Simulation summary

Q: What does r2SCAN give for ordered Hg0.4Zn0.6S0.4Se0.6 (R3m) (remark: without LO-TO splitting)?
A: The highest phonon wavenumber at q = 0 (without LO–TO splitting) is 320 cm⁻¹.

Task: estimate the r2SCAN result for ordered Mg0.2Zn0.8S0.8Se0.2 (Imm2) (remark: without LO-TO splitting).
Answer: highest phonon wavenumber at q = 0 (without LO–TO splitting) 401 cm⁻¹

Task: estimate the SOGGA11 result for La2Ga3Ge (Pmm2).
Answer: N(E) within ~0.2 eV of EF 0.380 states/eV per atom

Q: What does BLYP give for Zr3Pt4As4 (I-42m)?
A: The calculated lowest direct bandgap is 0.347 eV.

Q: What does r2SCAN give for Hf2TaWSi2 (P-4m2)?
A: The calculated energy gap is 0.00 eV.

Q: What does r2SCAN give for Ni2In-type Mg2Si?
A: The ρλ along the c-axis is 13.36 10⁻¹⁶ Ω m².

Q: What does HSE06 give for tetragonal SrC2 (biaxially strained by -2.4% in the (110) plane)?
A: The calculated lowest direct bandgap is 3.724 eV, the E_strain is 11.49 meV atom⁻¹ and the direction-averaged in-plane stress σip (positive for tension) is -4.228 GPa.

Q: What does DD-r2SCANH give for BaMgS2 (Pmmn)?
A: The calculated energy gap is 3.95 eV.